Simulation summary

Within r²SCAN+rVV10, a free-standing (001) film of 5 cation layers cut from polar orthorhombic (Pca21) HfO2 (polar axis c, bare, faces named by its polarization as cut) (remark: not checked against measurements; the film left that phase as it relaxed, and what it became depends on the search) is found to have an average bond length d_avg of O coordinated to 2 metal atoms at the surface with positive polarization charge of 2.02 Å, an average Bader charge of 2-fold coordinated O on the positive polar surface of -1.27 e, an average bond length d_avg of O coordinated to 3 metal atoms at the surface with positive polarization charge of 2.05 Å, an average Bader charge of 3-fold coordinated O on the positive polar surface of -1.29 e, an average bond length d_avg of O coordinated to 4 metal atoms at the surface with positive polarization charge of 2.24 Å and an average Bader charge of 4-fold coordinated O on the positive polar surface of -1.35 e.
a free-standing ZrO2 slab (parent phase: polar orthorhombic Pca21, orientation: (001), cation layers: 8) (P along c, adsorption of 1 OH⁻ on the P+ surface and 1 H⁺ on the P− surface per 27 Å²) was studied in r²SCAN+rVV10 (remark: not checked against measurements), where its average bond length d_avg of O coordinated to 2 metal atoms at the surface with positive polarization charge equals 2.00 Å, its average Bader charge of 2-fold coordinated O on the positive polar surface equals -1.29 e, its average bond length d_avg of O coordinated to 4 metal atoms at the surface with positive polarization charge equals 2.22 Å, its average Bader charge of 4-fold coordinated O on the positive polar surface equals -1.37 e, its average cation–OH bond length for 2-fold coordinated OH on the positive polar surface equals 2.25 Å and its average Bader charge of OH coordinated to 2 cations on the positively polarized surface equals -0.71 e.
an isolated TiO2(110) slab of 12 cation layers cleaved from bulk anatase (I41/amd) (with 1 adsorbed H2O per face in a 25 Å² surface unit cell) was studied in r²SCAN+rVV10 (remark: not checked against measurements), where its ⟨M–O⟩ bond length of 2-coordinated surface O atoms equals 1.85 Å, its average net atomic charge (Bader) of surface oxygen with 2 cation neighbors equals -1.11 e, its ⟨M–O⟩ bond length of 3-coordinated surface O atoms equals 1.94 Å, its average net atomic charge (Bader) of surface oxygen with 3 cation neighbors equals -1.19 e, its ⟨d_M–OH⟩ for 1-coordinate surface OH equals 1.82 Å and its mean QTAIM charge of surface OH with 1 nearest-neighbour cation equals -0.53 e.
a freestanding Hf0.5Zr0.5O2 membrane with (110) faces and 6 cation layers, derived from the tetragonal P42/nmc polymorph (3.6 × 3.6 × 5.2 Å cell setting, Hf/Zr ordered in alternate layers, 1 excess O bound as peroxide per 26 Å² of each surface) was studied in r²SCAN+rVV10 (remark: not checked against measurements; it may have no barrier to the lower form; only metastable), where its mean cation–O bond length for 2-coordinate O on the lower-vacuum-level side equals 2.03 Å, its mean Bader (AIM) charge per O atom bonded to 2 cations at the face whose vacuum level lies lower equals -1.24 e, its mean cation–O bond length for 4-coordinate O on the lower-vacuum-level side equals 2.24 Å, its mean Bader (AIM) charge per O atom bonded to 4 cations at the face whose vacuum level lies lower equals -1.34 e, its mean bond length of peroxide O bound to 2 cations (at the face with the lower vacuum level) equals 2.22 Å and its mean Bader charge of peroxide O bound to 2 cations (at the face with the lower vacuum level) equals -0.69 e.